Simulation summary

Task: estimate the r²SCAN molecular dynamics result for the recoil ejection of SiH3 from the surface of hydrogen-terminated silicon (100)-(2×1) with singly capped dimer atoms, modified by adding 5.1 × 10¹⁴ cm⁻² of HCl (SiH3 with 1 Si-Si bond to the surface given 4.047 eV of translational energy straight out along the normal, its Si starting 2.39 Å under the highest atom, single run in a 1.18 nm² cell at 0 K).
Answer: PE gain (t = 10.43 fs) 0.69 eV, PE gain (t = 23.01 fs) 1.69 eV, PE gain (t = 38.41 fs) 2.51 eV, PE gain (t = 62.61 fs) 3.13 eV, PE gain (t = 97.7 fs) 3.31 eV and PE gain (t = 147.89 fs) 3.09 eV

Q: What does r²SCAN molecular dynamics give for one impact of a neutral 50 eV Ar atom on rearranged form of amorphous SiO2 with F (incident at 30° from the normal, on a line that passes 1.22 Å from F at the top and 0.88 Å from O 3.1 Å below the top, slab at 0 K, depths below the host's highest atom, negative above it) (remark: one trajectory, not a mean; a learned potential made the glass)?
A: The PE gain (t = 27.7 fs) is 2.65 eV, the PE gain (t = 32.4 fs) is 4.60 eV, the PE gain (t = 49.6 fs) is 21.47 eV, the PE gain (t = 53.8 fs) is 19.23 eV, the PE gain (t = 90.7 fs) is 22.28 eV and the PE gain (t = 127.4 fs) is 24.55 eV.